{"formula": "monoclinic ZrO₂", "case": "C-C pair (C_O–C_O), charge +1, spin 1/2, on the O site with 3 Zr at a mean 2.09 Å and the O site with 3 Zr at a mean 2.09 Å, about C1 symmetry, nucleus: Zr with 6 O at 2.04 to 2.29 Å and 1 C at 2.36 Å, 3.27 Å from the atom with the most spin", "xc": "DD-PBE0 on HSE06 geometries", "remark": "hardly checked against measurements for such a metal; the orbital term is left out, and may be large; the isotropic part lacks core polarization", "b(⁹¹Zr) (axial hf coupling, A∥ = a + 2b) [MHz]": -4.58}
{"formula": "ordered Hf₀.₅Zr₀.₅O₂", "sg": "Pc", "case": "Ta substituting for Hf, polar orthorhombic phase, Hf and Zr in alternate (001) planes, charge 0, spin 1/2, about C1 symmetry, nucleus: Zr with 7 O at 2.04 to 2.26 Å, 3.92 Å from the atom with the most spin", "xc": "r²SCAN on HSE06 geometries", "remark": "hardly checked against measurements for such a metal; the isotropic part lacks core polarization; in a test radical the isotropic part was over 25% off the all-electron value", "b(⁹¹Zr) (axial hf coupling, A∥ = a + 2b) [MHz]": -0.74}